Computed values

[HSE06 hybrid DFT] FrAlPo2 in C2/c, (001) surface, 12.3 Å film: mean distance to the nearest neighbour = 3.000 Å, distance between the film's outermost nuclei = 11.15 Å, shortest distance between two atoms = 2.530 Å
[r2SCAN meta-GGA] F6 Hg2 Nb1 in P3̄1m: density of states within about 0.4 eV of the Fermi level = 0.088 states/eV per atom
[mBEEF] Mn1 Sc1 Si1 (100) surface in P4/nmm, film thickness 9.4 Å (remark: doubtful): work function = 3.90 eV
[HSE06+D3] As2 F12 Zn1 in P1̄: volume = 12.6 Å³ per atom
[HSEsol] WGeSi in Fmm2: calculated band gap = 0.00 eV
[r2SCAN meta-GGA] Al6 As1 N5 in P31m: electron effective mass = 0.29 electron masses
[r2SCAN meta-GGA] Pt1 Sc1 Y1 in P31m, Ti substituting for Y (Ti(Y)), 1/9 substitution: lattice constant a = 7.045 Å, lattice constant c = 4.639 Å, mean distance from the doped site to its 15 nearest neighbours = 3.309 Å, change in volume per atom = -1.738 %
[r2SCAN meta-GGA] Nb1 O4 Ti1 (100) surface in Pmma, film thickness 5.8 Å: largest spin moment on one atom = 0.245 μB
[EAM (force field)] Ag1 Fe1 Zr4 in P4/mcc (remark: doubtful: it relaxed to a cell whose proportions differ from the given one's by over 8%): shear modulus (Hill average) = 21.94 GPa, Young's modulus (Hill average) = 61.74 GPa, elastic constant C11 = 126.2 GPa, elastic constant C12 = 117.3 GPa, elastic constant C13 = 89.24 GPa, elastic constant C33 = 155.1 GPa
[DFT (PBEsol)] hexagonal perovskite BaNiO₃, Se substituting for Ni (Se(Ni)), 1/6 substitution: net spin moment of the cell = 2 μB, largest spin moment on one atom = 0.657 μB
[r2SCAN meta-GGA] Al2 Nb1 Ti1 in I4̄m2: lattice constant a = 3.870 Å, lattice constant c = 8.786 Å
[HSEsol] TaTi2C3 in P-3m1, (11-20) surface, 9.2 Å film: work function = 4.00 eV